When orthorhombic Tb2Ni2In (111) (Cmmm) (nonmagnetic calculation) is calculated with r2SCAN meta-GGA, the surface energy is 1.22 J/m². When cubic PbGe7 (110) (P-43m) is calculated with DFT-LDA, the surface energy is 0.89 J/m². When the (11-1) surface of Na2B2Se7 (C2/c) is calculated with r2SCAN meta-GGA, the surface energy is 0.11 J/m². When MnP-type palladium monogermanide (011) is calculated with RPBE, the surface energy is 0.70 J/m². We ran r2SCAN meta-GGA on hexagonal CePdAs (20-23) (P63/mmc) and found that its surface energy is 1.18 J/m². When orthorhombic PrPd2Cu3 (110) (Imm2) is calculated with r2SCAN meta-GGA, the surface energy is 1.43 J/m². When orthorhombic Hf2CuGe4 (041) (Cmcm) is calculated with r2SCAN meta-GGA, the surface energy is 1.44 J/m². When the (010) surface of LaGaSn (Cmcm) is calculated with r2SCAN+rVV10, the surface energy is 0.67 J/m². When tetragonal ordered Cd0.5Zn0.5Se (112) (P-4m2) is calculated with r2SCAN meta-GGA, the surface energy is 0.38 J/m². When tetragonal Zr3S (310) (P42/n) is calculated with r2SCAN meta-GGA, the surface energy is 1.59 J/m². When tetragonal AgCu2AsS4 (102) (I-42m) is calculated with r2SCAN meta-GGA, the surface energy is 0.38 J/m². We ran r2SCAN meta-GGA on the (10-14) surface of ZnInAsSe (R3m) and found that its surface energy is 0.63 J/m². We ran r2SCAN meta-GGA on orthorhombic V2RuGe (100) (Ama2) and found that its surface energy is 2.25 J/m². We ran r2SCAN meta-GGA on trigonal Sr17MgCu18P18 (02-21) (P-3m1) and found that its surface energy is 0.95 J/m². When the (101) surface of ScNb2Al4 (I4/mmm) is calculated with DFT (PBEsol), the surface energy is 1.96 J/m². We ran r2SCAN meta-GGA on monoclinic Nb2NiSi2 (112) (C2/m) (nonmagnetic calculation) and found that its surface energy is 2.34 J/m².